1. CaCdS4Zn2 in Amm2, +1.5% [100] uniaxial strain: PBEsol volume 23 Å3/atom
2. Ca4N2HI in R-3m: MS-B86bl volume 20 Å3/atom
3. AsCsF6Rb2 in R3: SevenNet-0 (machine-learned potential) volume 22 Å3/atom
4. Al2As3B3Sb2 in Imm2, 16 GPa: MACE-MPA-0 (machine-learned potential) (remark: doubtful: it relaxed to a cell whose proportions differ from the given one's by over 8%) volume 17 Å3/atom